Calculated properties

At the HSE06 level, Na2ZnBr2I2 (P1) shows a formation energy per atom of -1.30 eV atom⁻¹.
According to LDA (VWN), ScPdSn2 (P4/nmm, #129) has a calculated energy band gap of 0.00 eV.
According to CAM-B3LYP, CoGaB2O6 (R-3, #148) (without spin polarization) has a calculated energy band gap of 7.66 eV.
At the revTPSS level, wurtzite-derived Mg2PN3 (+2.4% strain applied along the [010] axis) shows a calculated E_g (direct) of 4.323 eV.
At the optB88-vdW level, FeMoB2 (Amm2) shows a net magnetic moment μ of 0.46 μB/atom.
At the PBEsol level, CoCrF6 (R-3, #148) shows a net magnetic moment μ of 0.12 μB/atom.
According to optB86b-vdW, Ti2TaNbNi2Al10 (I4/mmm, #139) (remark: doubtful: it includes the strain energy of another functional's geometry) has a formation energy per atom of -0.28 eV atom⁻¹.
At the PBEsol level, TiRuFeAl (F-43m, #216) (remark: without LO-TO splitting) shows a highest-frequency Γ mode without LO–TO splitting of 344 cm^-1.
According to PBEsol, In3Au2Sb5 (C2/m, #12) (fixed In3Ga2Sb5 cell) has a DOS within ~0.2 eV of E_F of 0.505 states/eV per atom.
According to EV93, tantalum disulphide (Fmm2, #42) (fixed CrS2 cell) has a DOS within ~0.2 eV of E_F of 0.789 states/eV per atom and a Fermi-surface average of v_F of 2.728 10⁵ m/s.
At the HSE06 level, Ba2Ga3Al4Ge (P-4m2) (+3% biaxial strain in the (001) plane) shows a calculated energy band gap of 0.00 eV.
According to MACE-MPA-0 (machine-learned potential), CuAlW2O8 (P-3m1, #164) has an average volume per atom of 13.9 Å3/atom.
At the SevenNet-0 (machine-learned potential) level, YTaBi2O8 (Immm, #71) shows a modulus of rigidity (Hill average) of 49.53 GPa, an aggregate Young's modulus Y (VRH) of 131.8 GPa, a highest zone-center phonon frequency of the computed cell of 751.9 cm^-1, a Voigt-Reuss-Hill Poisson ratio ν_VRH of 0.331, a longitudinal sound velocity v_l (polycrystalline) of 5.073 km s⁻¹ and a shear sound speed (polycrystalline) of 2.550 km s⁻¹.
According to TM, As10Te3 (R-3m, #166) (at 6 gigapascals) has a calculated energy band gap of 0.00 eV.
At the PET-OMAD-S (machine-learned potential) level, CdMg2S2Se (R3m, #160) shows a bulk modulus B_0 of 53 GPa.
At the HSE06 level, Gd2Co2B3C (P1, #1) (at 6 gigapascals) shows a DOS within ~0.2 eV of E_F of 0.218 states/eV per atom, a spin polarisation near the Fermi level of 5.85 % and a largest local magnetic moment (spin contribution) of 7.027 μB.
At the r²SCAN level, MgCdSn2O4 (Cmmm, #65) shows an average volume per atom of 14.1 Å3/atom.
At the r²SCAN level, cadmium metasilicate (P2_1/c, #14) (-1% strain applied along the [010] axis) shows a lowest optical-branch frequency at the BZ center (negative for an imaginary mode) of 39.94 cm^-1.
At the HLE16 level, C5H4Br2OS2 (C2/c) (at 3 GPa) shows a hole conductivity effective mass (directional harmonic mean) of 1.124 mₑ.
At the r2SCAN+D3(BJ) level, SnPt2SSe5 (P3m1, #156) (biaxial ε_∥ = +2%, (0001) plane) shows an a-axis lattice constant of 3.805 Å, a cell parameter along the c axis of 16.11 Å, a density of 7.693 g/cm3, an average distance from each atom to its closest neighbor of 2.569 Å, a smallest first-neighbour distance of tin of 2.619 Å and a maximum distance from Sn to its first-shell neighbors of 2.704 Å.
At the LDA level, Co7In (Fm-3m) (at 2.5 GPa) shows a DOS within ~0.2 eV of E_F of 1.594 states/eV per atom, a spin polarisation near the Fermi level of -67.06 % and a largest local magnetic moment (spin contribution) of 1.464 μB.
At the vdW-DF2 level, MnFe3PtNi3 (Imm2, #44) (biaxial ε_∥ = +1%, (001) plane) shows a net magnetic moment μ of 1.66 μB/atom.
At the r2SCAN+D3(BJ) level, C6H14O5 (C2, #5) (at 1.5 gigapascals) shows a m_e* of 3.12 mₑ.
According to r2SCAN+rVV10, C5H5N3S (P-1, #2) has an average volume per atom of 10.3 Å3/atom.
According to rVV10, C3I3N3 (R-3c) (at 4.5 GPa) has a hole conductivity effective mass (directional harmonic mean) of 1.389 mₑ.
At the MACE-MPA-0 (machine-learned potential) level, bcc elemental tantalum shows an energy per atom referenced to the Pm-3n structure of 1.08 meV atom⁻¹.
According to optPBE-vdW, VZrPt2S8 (P3m1, #156) has a DOS within ~0.4 eV of E_F of 0.310 states/eV per atom, a spin polarisation near the Fermi level of 62.04 % and a largest local magnetic moment (spin contribution) of 1.201 μB.
At the r²SCAN level, CaFeIrGe2 (I-4m2, #119) (biaxial ε_∥ = +1.5%, (100) plane) shows a net magnetic moment μ of 0.56 μB/atom.
At the PBEsol level, SrMoPO2 (P4/mmm) (at 16 GPa) shows an average volume per atom of 14.0 Å3/atom.
At the PET-OMat-S+D3(BJ) (machine-learned potential) level, Cd6TeS5 (P31m, #157) shows an average volume per atom of 26.6 Å3/atom.
At the r²SCAN level, CsCl-type RhIn (Pm-3m) (+3% biaxial strain in the (001) plane, other dimensions held) shows a DOS within ~0.2 eV of E_F of 0.537 states/eV per atom, a Fermi-surface average of v_F of 4.104 10⁵ m/s, an E_strain of 28.11 meV atom⁻¹ and a mean in-plane stress σ_∥ (positive = tensile) of 9.019 GPa.
According to PBEsol, Ni4PtAl5 (P4/mmm) has a DOS within ~0.2 eV of E_F of 0.404 states/eV per atom.